Q: What does r2SCAN meta-GGA give for monoclinic Li2Sr2HfSe5 (10-1) in C2/m, monoclinic?
A: The ionization potential is 4.77 eV.

Q: What does r2SCAN meta-GGA give for rhombohedral Ca2Zn17 (0001) in R-3m, rhombohedral?
A: The molecular CH4 adsorption energy (DFT, r2SCAN) is -0.17 eV.

Q: What does r2SCAN+U give for triclinic Y7ScCr8Te8O48 in P-1, triclinic?
A: The net magnetization is 0.00 μB per atom.

Q: What does r2SCAN+rVV10 give for the (001) surface of Ti3Te2 in I4/mmm?
A: The γ_surf is 0.23 J m-2.